An aluminum–barium defect pair (AlHf–BaHf) in monoclinic HfO2 in P21/c was studied in HSE06 hybrid DFT, where its Eb for EF at midgap (energy released on pairing) equals 0.58 eV and its Eb for EF at the CBM (energy released on pairing) equals 0.58 eV.
Within DD-RSH-CAM, germanium incorporated on the aluminum sublattice (GeAl) in Al2Ru in Fddd is found to have a (+1/0) charge transition level above the VBM of 0.35 eV and a (+1/0) charge transition level below the CBM of 0.01 eV.
2H-BaMnO3(11-20) in P63/mmc (O-terminated, with BaMnO beneath) was studied in r2SCAN+U, where its sphere-integrated magnetic moment of the topmost manganese atoms equals 2.47 μ_B.
Within r2SCAN with HSE06 band edges, sulfur incorporated on the fluorine sublattice (SF) in FNa5Nd4O16Si4 in I-4 (in the growth environment that most promotes this defect) (remark: further charges may be stable) is found to have a defect formation energy E^f for a mid-gap Fermi level of 1.66 eV.
A chlorine–carbon defect pair (Cl_C–C_i) in 4H-CSi in P63mc was studied in HSE06 hybrid DFT (remark: Cl_C–C_i(+1) has rearranged away from the named sites; shallow levels aren't counted), where its highest thermodynamically stable charge state equals 1 e.
TiP2Se6 in R3 was studied in HSE06 hybrid DFT, where its calculated electronic band gap of a single layer equals 2.13 eV.
Co3S4(100) in Fd-3m (terminated by a half layer of Co, with 2 S beneath) was studied in r2SCAN meta-GGA, where its sphere-integrated magnetic moment of the topmost cobalt atoms equals 1.81 μ_B.
BiInO3(111) in C2/c (terminated by a half layer of O, with Bi beneath, from the bulk band edges) was studied in HSE06 hybrid DFT, where its ionisation energy equals 6.67 eV.
Within HSE06 hybrid DFT, O on As's site in Ca3AsN in Pnma is found to have a (+1/0) charge transition level above the VBM of 1.12 eV, a (+1/0) charge transition level below the CBM of 0.58 eV, a (0/-1) charge transition level above the VBM of 1.51 eV and a (0/-1) charge transition level below the CBM of 0.19 eV.
Within r2SCAN meta-GGA, H-BLaO3(11-1) in P21/m (O-terminated, with O and O beneath, from the bulk band edges) is found to have an electron affinity of 1.54 eV.
Within HSE06 hybrid DFT, aluminum incorporated on the hafnium sublattice (AlHf) in ordered Hf0.75Zr0.25O2 in I-42m (2a (0, 0, 0)) is found to have a (+1/-1) charge transition level above the VBM of 1.56 eV and a (+1/-1) charge transition level below the CBM of 4.62 eV.
Si on Ga's site in HgGa4P4Se in R3m (site 3a at 0 0 0.8, in the growth that favours it most) was studied in r2SCAN with HSE06 band edges, where its defect formation energy at the valence band maximum (q = +1) equals -0.32 eV, its defect formation energy at the valence band maximum (q = 0) equals 1.30 eV and its defect formation energy at the valence band maximum (q = -1) equals 3.35 eV.
A silicon–silicon defect pair (SiIn–SiIn) in CuAu-type In0.5Ga0.5As (ordered alloy phase) was studied in r2SCAN meta-GGA, where its Eb for Si_In^• + Si_In^• -> (Si_In-Si_In)^•• (energy released on pairing) equals -0.29 eV.
Within r2SCAN meta-GGA, the (103) surface of YPd2GeSi in I4mm (ending in Pd over Si) is found to have a vacuum work function of 4.16 eV.
Within r2SCAN meta-GGA, GePr5Si2(101) in I4/mcm (Pr-terminated, with Si beneath) is found to have a vacuum work function of 2.69 eV.
Within r2SCAN+rVV10, the (101) surface of L-SbOF in Pnma (ending in F over Sb) is found to have a γ_surf of 0.21 J/m^2.
Within r2SCAN meta-GGA, the (01-12) surface of Li2(BH4)(NH2) in R-3 (ending in H (out of HN) over half a plane of H, H, N (out of HN) and LiH4) is found to have a height of occupied surface states above the valence-band maximum (VBM) of 0.60 eV and a mean of the two principal surface stresses (tension positive) of 0.0 N/m.
Within r2SCAN with HSE06 band edges, hydrogen at an interstitial site (H_i) in CaGeO5Zr in P-1 (in the growth environment that most promotes this defect) is found to have a defect formation energy E^f for a mid-gap Fermi level of 0.11 eV.
Al13Ru4(010) in C2/m (terminated by 2 Ru, with a half layer of Al, 2 Al, 8 Al and Ru8Al17 beneath) was studied in r2SCAN meta-GGA, where its shift of the outer Ru atoms toward the vacuum, relative to the slab midplane equals -0.31 Å.
Within HSE06 hybrid DFT, the (111) surface of Er2Si2O7 in C2/m (ending in O over ErO, from the bulk band edges) (remark: 4f levels left out) is found to have an electron affinity of 0.91 eV.
Bi3In5S12(100) in C2/m (S-terminated, with S and In beneath, from the bulk band edges) was studied in HSE06 hybrid DFT, where its electron affinity equals 4.73 eV.
CsHg3Br7 in C2/m was studied in r2SCAN+rVV10, where its energy above the convex hull equals 23 meV/atom, its cohesive energy of the solid equals 2.03 eV per atom, its crystal density equals 6.03 g cm⁻³ and its spin-orbit-corrected formation energy per atom equals -0.810 eV per atom.
Phosphorus incorporated on the silicon sublattice (PSi) in Cu2MgSiTe4 in I-42m was studied in r2SCAN+rVV10 with HSE06 band edges, where its emission FWHM at 300 K for electron capture in charge state +1 equals 0.20 eV.
A neutral missing oxygen atom (VO) in IrO4Ru in Cmmm (Wyckoff position 4i (0, 0.31, 0), O-rich limit) was studied in r2SCAN meta-GGA, where its E_f (unrelaxed) equals 4.14 eV and its change in net magnetisation equals 0.1 μ_B.